Computed values

According to r²SCAN, ZnIn2GaSn2 (Ibam) has an Im ε_inter at ħω = 0.5 eV of 110, an Im ε_inter at ħω = 0.75 eV of 63, an Im ε_inter at ħω = 1 eV of 49, an Im ε_inter at ħω = 1.25 eV of 40, an Im ε_inter at ħω = 1.5 eV of 50 and an Im ε_inter at ħω = 2 eV of 37. According to r²SCAN+rVV10 shifted to the HSE06 gap, bismuthyl iodate (BiO(IO3)) (No. 29) has a refractive index in the long-wavelength limit of 2.28, a high-frequency relative permittivity of 5.20, a refractive index at a wavelength of 589 nm of 2.36, a long-wavelength refractive-index anisotropy of 0.084, a Δn(589 nm) of 0.095 and an Abbe number Vd of 21. According to r²SCAN, TbAl2Si2 (P-3m1) has an enthalpy of formation of -0.4 eV atom⁻¹. According to r²SCAN, As4 Ni2 Pd2 V3 (No. 6) has an average QTAIM atomic volume of V of 10.8 Å³, an average QTAIM atomic volume of Ni of 12.1 Å³, an average QTAIM atomic volume of Pd of 17.3 Å³ and an average QTAIM atomic volume of As of 19.0 Å³.